YAl3N4 in Cm | DFT (LDA) | volume 11.9 Å³ per atom
(111)-oriented Y$_{12}$Pd$_{5}$In surface in Immm | DFT (r2SCAN) | work function 3.28 eV
(210)-oriented Sr$_{3}$PbO$_{4}$ surface in Pm-3m | DFT (r2SCAN) | surface energy 0.76 J/m²
(310)-oriented A15 Ta$_{3}$Sb surface | DFT (r2SCAN) | work function 3.99 eV
SrPr$_{4}$Sn$_{15}$ in P4/mmm, temperature: 1200 | PET-OMat, by classical dynamics | mean linear thermal expansion from 300 K to 1200 K in dynamics under a universal potential 26.5 10⁻⁶/K
Ce2Ni2Zn in Immm | DFT (r2SCAN) | shear modulus 21 GPa | Young's modulus 57 GPa
(01-12)-oriented Sc$_{3}$SiTe$_{2}$ surface in P-3m1 | DFT (r2SCAN) (remark: on (01−12), N next to Sc, H to Sc and Si) | barrier to splitting adsorbed NH3 in r2SCAN 1.07 eV | transition-state energy for splitting NH3 in r2SCAN -0.037 eV | energy of NH3's fragments side by side in r2SCAN -0.57 eV
NbGaSi in Cmcm | DFT (r2SCAN) | elongation of the equilibrium shape 1.1 | flatness of the equilibrium shape 1.001 | share of the equilibrium shape on its main form of face 25 % | mean surface energy of the equilibrium shape 1.81 J/m² | formation energy of a 5 nm particle -0.263 eV per atom | sphericity of the equilibrium shape 0.96
FePd$_{6}$Bi in Fm-3m | DFT (r2SCAN) | net moment 0.00 μB per atom
(310)-oriented Mn$_{2}$Al$_{2}$Ge surface in C2/m | DFT (r2SCAN) | surface energy 1.27 J/m²
Zr3N4 in Cmcm | DFT (r2SCAN) | energy of formation -1.78 eV per atom
TlAl31N32 in P-43m | DFT (r2SCAN) | bulk modulus 206 GPa
(021)-oriented lanthanum digermanide surface in Cmcm | DFT (r2SCAN) | work function 3.52 eV
Rb24La7NbSb16O48 in Cm | DFT (r2SCAN) | energy of formation -2.10 eV per atom
Cu$_{2}$Se$_{3}$ in Fdd2 | hybrid DFT (HSE06) | energy of formation -0.04 eV per atom
(01-12)-oriented HfTi$_{2}$N$_{3}$ surface in P-3m1 | DFT (r2SCAN) | adsorption energy of whole H2 in r2SCAN -0.12 eV
RhB$_{26}$N$_{27}$ in Cm | r²SCAN+rVV10 | volume 8.8 Å³ per atom
Ti$_{6}$Ni$_{7}$Ga$_{16}$ in Fm-3m | DFT (r2SCAN) | shear modulus 79 GPa | Young's modulus 199 GPa
YAG (Y3Al5O12) in Ia-3d | DFT (PBEsol) | density 4.57 g/cm³ | energy above competing phases -4 meV/atom [lab value: density = 4.55 g/cm³ (garnet, specific gravity)]
Cd2SnSiN4 in Pmn21, (120) surface | DFT (r2SCAN) | surface energy 1.40 J/m²
Mn$_{3}$Co$_{4}$Sn in I4/mmm | DFT (r2SCAN) | volume 12.3 Å³ per atom
Ti$_{3}$W$_{2}$O$_{12}$ in Pbcn, interstitial Zn atom (Zn$_{i}$) | r²SCAN, against HSE06's band edges | defect's deepest level, from the nearer band edge 0.55 eV
Heusler Ni$_{2}$HfAl in Fm-3m | DFT (PBEsol) | volume 13.7 Å³ per atom
Be$_{8}$Si$_{8}$BSb$_{15}$ in C2 | DFT (PBEsol) | shear modulus 33 GPa | Young's modulus 85 GPa